First-principles data

amorphous Si3N4, surface groups: 4.3 NH2/nm² + 4.3 NH/nm², reaction Ru(chd)(CO)3 → RuC9H8O3(NH2)* (in which the surface's Si-N bond parts, with what it took from the surface in brackets; Ru(chd)(CO)3 = tricarbonyl(1,3-cyclohexadiene)ruthenium) at a full inhibitor layer of acetic acid (bound by AcOH + NH2* → C2H3O2* + NH3; 4.3 per nm²), less one molecule per cell,, 1.16 nm² cell
functional: optB88-vdW//r2SCAN+rVV10
remark: not checked against measurements; its edge-sharing tetrahedra may be unusually reactive; one patch of a glass that a learned potential made; the slab has a lower form
transition-state energy referenced to the reactants at infinite separation: 0.49 eV
activation barrier relative to the adsorbed state: 1.47 eV
ΔETS, inhibited minus uninhibited surface, each at its best site: -0.29 eV
reaction energy from the separated reactants to the adsorbed products: -0.91 eV

a-HfO2 with a surface OH coverage of 6.7 per nm², reaction [C5H7O2]* + Hf(NMe2)4 → NMe2* + [C5H7O2]Hf(NMe2)3* (Hf(NMe2)4 = tetrakis(dimethylamido)hafnium) at a full inhibitor layer of acetylacetone (enol) (bound by Hacac + OH* → C5H7O2* + H2O; 3.3 per nm²), 1.19 nm² cell
functional: HSE06-D3(BJ)//r2SCAN+rVV10
remark: not checked against measurements; from a constrained structure, not a true saddle; one patch of a glass that a learned potential made
transition-state energy referenced to the reactants at infinite separation: 1.44 eV
activation barrier relative to the adsorbed state: 2.25 eV

hydrogen interstitial defect in amorphous In-Ga-Zn oxide of metal composition In:Ga:Zn = 3:2:1, mean over sites, Fermi level at the conduction band minimum, against ½H2
functional: r2SCAN
remark: a learned potential made the glass; not checked against measurements
E_f (q = +1): -0.96 eV
E_form at charge -1 (only hydride sites included at charge -1): 1.39 eV

a-Ga2O3, O atom (bonded to 3 Ga at 1.84 to 1.92 Å) (the 3rd highest in coupling of 3 such), defect-free, quenched sample 4
functional: r2SCAN with semicore states
remark: such values missed their lab check; a learned potential made the glass
¹⁷O quadrupolar coupling constant C_Q: 3.78 MHz

(101) face of alpha-cristobalite SiO2 carrying 4.9 hydroxyls per square nanometre as single silanols, Hf atom (in C4H13HfN2O; bonded to 2 N and O, and to 2 O of the surface) of the adsorbed product of the step O-Hf(C5H5)(NMe2)2* + H2O → O-Hf(NMe2)2(OH)* + CpH (earlier: HfCp(NMe2)3 binds at O-H and loses NMe2 as HNMe2), coverage 0.61 per nm²
functional: HSE06 ΔSCF on r2SCAN+rVV10 geometries
remark: its lab check passed, but had no case like this; its calibration, in a metal, may not carry over; the product may have lower forms; less sure for a transition metal in a compound
Hf 4f7/2 XPS binding energy referred to the vacuum level of the surface before adsorption and calibrated to a single measured peak: 21.83 eV

neutral Ni atom interacting with a neutral La atom in vacuum, lowest electronic state found
functional: scalar-relativistic r2SCAN
highest occupied molecular orbital energy at a separation of 0.7 Å: -2.50 eV
highest occupied molecular orbital energy at a separation of 0.8 Å: -2.79 eV
highest occupied molecular orbital energy at a separation of 0.9 Å: -2.46 eV
highest occupied molecular orbital energy at a separation of 1 Å: -2.60 eV
highest occupied molecular orbital energy at a separation of 1.1 Å: -2.78 eV
highest occupied molecular orbital energy at a separation of 1.2 Å: -2.89 eV

α-AlF3(01-12) with one added AlF3 unit, ligand transfer F* + SiCl4 → Cl* + SiFCl3, which hands Cl to the added Al atom (originally bonded to 5 F), 1.92 nm² cell
functional: RPBE//r2SCAN+rVV10
remark: not checked against measurements; the product has a lower form
reaction energy from the separated reactants to the separated products: 0.37 eV
energy of the desorbed gaseous product relative to its adsorbed state: 0.03 eV

reaction AsHF2(g) → AsF2(g) + H(g)
functional: CCSD(T)//ωB97X-D3(BJ)
remark: not checked against measurements
ΔE_diss(0 K): 2.88 eV

low-density amorphous InGaZnO4 (5.53 g/cm³), nearest metal to an H on metal at an O vacancy holding two H (charge 0)
functional: HSE06 ΔSCF on r2SCAN geometries
remark: not checked against measurements; a learned potential made the glass; some sites aren't minima in HSE06
In 3d core-level shift (CLS) averaged over 6 In sites and referenced to the mean In binding energy in the defect-free film: 0.03 eV
minimum In 3d core-level binding-energy shift over 6 In sites (relative to the In mean in the defect-free film): -0.24 eV
XPS binding-energy shift of In 3d from the indium average in the defect-free film (highest value among 6 sites where the probed atom is In): 0.20 eV
site-to-site variation (1σ) in the In 3d core-level shift across the 6 sites where the atom in question is In: 0.17 eV

HI* + * → H* + I* on Ru(0001), with * a surface site
functional: harmonic transition-state theory on rev-vdW-DF2
remark: this method missed its lab check on barriers; the path may rise further; only an estimate, as no saddle converged
log10 of the forward rate coefficient in s⁻¹ at 200 °C: 12.5
log10 of the forward rate coefficient in s⁻¹ at 300 °C: 12.5
log10 of the forward rate coefficient in s⁻¹ at 400 °C: 12.5
log10(k_rev/s⁻¹) at 300 °C, per site at unit coverages: -7.5
log10 of the reactive sticking coefficient at 300 °C: 0.0

a 5-layer stack of BN in Ab Bc Ab Ba Ac stacking, sites lettered from the bottom, anions in capitals
functional: HSE06 on r2SCAN+rVV10 geometries
remark: not checked against measurements
energy of the conduction band bottom at M with the top-side vacuum level set to zero: -0.876 eV
proportion of the conduction-band-edge state localised in layer 1 from the bottom: 3 %
proportion of the conduction-band-edge state localised in layer 2 from the bottom: 27 %
proportion of the conduction-band-edge state localised in layer 3 from the bottom: 34 %
proportion of the conduction-band-edge state localised in layer 4 from the bottom: 27 %
proportion of the conduction-band-edge state localised in layer 5 from the bottom: 9 %

wurtzite AlN with Zn on 8.33% of the cation sites and Ti on 8.33% of the cation sites, (0001) film at -3% biaxial strain, one quasi-random Al40Zn4Ti4N48 cell
functional: r2SCAN+rVV10
remark: not checked against measurements
vL along c at constant D: 10.72 km/s

magnesium aluminum oxide spinel, substitutional fluorine impurity at the oxygen site (F_{O})
functional: HSE06
remark: this charge state isn't settled
dNN(F–Mg) at q = -1: 1.88 Å
off-center distance of the F dopant, charge state -1: 1.26 Å

F⁻-mediated splitting of Si(OH)F2-OSi(OH)3 (SiO2 model cluster) at its Si–O bond under aqueous conditions, 3 further explicit waters, etchant at 1 mol/L, associative path
functional: ωB97M-V/SMD//B3LYP-D4
remark: this method missed its lab check
G_rel of the product complex (25 °C, reference: infinitely separated reactants): -18.6 kJ/mol

a-Al2O3 with a surface OH coverage of 7.2 per nm², reaction O-H* + MoO2Cl2 → O-MoO2Cl* + HCl at a full inhibitor layer of butyltrihydroxysilane (bound by Si(nBu)(OH)3 + OH* → SiC4H11O3* + H2O; 3.6 per nm²), 1.11 nm² cell
functional: HSE06-D3(BJ)//r2SCAN+rVV10
remark: not checked against measurements; one patch of a glass that a learned potential made; the separated products may be too high; the slab has a lower form
reaction energy from the separated reactants to the separated products: -0.09 eV

W in Im-3m, B migration by the interstitial mechanism, at the highest saddle for diffusion in three dimensions, B next to 4 W
functional: r2SCAN
nearest B–W separation: 2.03 Å
shortest distance from B to any W site of the undistorted host lattice: 1.77 Å
jump length of B: 1.59 Å